First-principles data

| crystal | case | theory | remark | Ir 4f7/2 binding energy (referenced to the Fermi level, calibrated to one measured line) [eV] | Ir 4f7/2 core-level shift with respect to the substrate line [eV] |
|---|---|---|---|---|---|
| bare Ir(111) | surface Ir atom (bonded to 9 Ir, and to C of the adsorbate; 0.2 Å above the adsorbate-free surface's top heavy atom; one of 2 alike) beside intact adsorbed benzotriazole, coverage 0.98 per nm² | PBEsol ΔSCF on r2SCAN+rVV10 geometries | its lab check passed, but had no case like this | 60.42 | -0.39 |